Calculated properties

| Compound | Space group | Functional | ε′(633 nm) | Imaginary part of the dielectric function at 633 nm |
|---|---|---|---|---|
| ScGaAl$_6$ intermetallic | Cmmm | r2SCAN | -22 | 43 |
| L12 Fe$_3$Pt | - | r2SCAN | -5.7 | 21 |
| ZnGaAl2 | P63/mmc | r2SCAN | -56 | 26 |
| Y$_2$PtGa$_3$ intermetallic | Cm | r2SCAN | -1.8 | 21 |
| Ca$_3$La$_3$Pt$_4$ intermetallic | Amm2 | r2SCAN | -4.1 | 10 |
| Y2Au2Zn3 | C2/m | r2SCAN | -10 | 14 |
| NiRhPt | Cmcm | r2SCAN | -19 | 26 |
| HfPt$_2$Zn$_2$ intermetallic | Fddd | r2SCAN | 6.3 | 24 |